First-principles data

| formula | space group | method | remark | result |
|---|---|---|---|---|
| monoclinic Au11PdLa | #12 | r2SCAN meta-GGA | has imaginary modes | maximum imaginary frequency in the phonon spectrum (given as negative) -9 cm^-1; upper limit of the phonon spectrum 214 cm^-1 |
| tetragonal Cr5Ge3 | #140 | r2SCAN meta-GGA | - | Cr-projected mean phonon frequency 167 cm^-1; Ge-projected mean phonon frequency 164 cm^-1 |
| orthorhombic NiZr3O | #63 | r2SCAN meta-GGA | - | ħω_p,a 3.9 eV; b-axis plasma energy 2.9 eV; ħω_p,c 2.9 eV |
| cubic ZrB12 | #225 | r2SCAN meta-GGA | - | √⟨u²⟩ per Cartesian component for Zr at 298 K 0.070 angstrom; √⟨u²⟩ per Cartesian component for B at 298 K 0.063 angstrom |